DFT results

| compound | symmetry | functional | remark | mixing energy relative to Mg2C and Be2C in the Fm-3m structure [meV per atom] |
|---|---|---|---|---|
| cubic MgBe7C4 | P-43m, No. 215 | RPA@r2SCAN | - | 171.1 |
| cubic Mg3BeC2 | Pn-3m, No. 224 | RPA@r2SCAN | doubtful: the cell and its end members may not have kept one structure | 241.5 |